DFT results

crystal	symmetry	case	theory	shortest Y–As separation, defect charge 0 [Å]	Δr(Y) from the lattice site, q = 0 [Å]
zinc-blende GaAs	F4̄3m, #216	Y substituting for Ga	r2SCAN	2.68	0.31